DFT results

formula & space group & case & theory & remark & result \\
\hline
C49 HfGe₂ & - & (001) slab, 5.6 Å film & SevenNet-0 (machine-learned potential) & - & surface energy per unit area 1.25 J/m² \\
tetragonal Sr₂HfZrO₆ & I4/m, no. 87 & - & DFT-PBE & - & calculated largest gap near EF 3.862 eV; calculated energy separation between the highest filled and lowest empty states 3.862 eV \\
orthorhombic LaSO & Cmce, no. 64 & (110) slab, 8.0 Å film & HSE06@PBE & - & calculated min. direct gap 3.159 eV \\
LuInAsCl & - & neutral indium-on-lutetium antisite in a sheet, 36-atom cell & WC & doubtful & VBM depth below vacuum 5.04 eV \\
cubic SrEuTi₂O₆ & Fm3̄m, no. 225 & - & DFT-PBEsol & - & V/N 11.7 Å^3/atom \\
Sr4AlGaTa2O12 & P4/m & - & SevenNet-l3i5 (machine-learned potential) & - & largest normal-mode wavenumber at the simulation cell's Brillouin-zone center 856.1 cm-1; Sr₂GaTaO₆–Sr₂AlTaO₆ mixing energy (P4/mcc endmembers as reference) 0.373 meV/atom \\
Mg2Bi & Amm2 & (010) surface, 7.1 Å film & PBEsol+D3 & - & electronic density of states near the Fermi level (within about 0.2 eV) 0.460 states/eV per atom \\
Pb4TeSe3 & Pm-3m & - & DFT-PBE & - & PbTe–PbSe mixing energy (Fm3̄m endmembers as reference) 25.38 meV/atom \\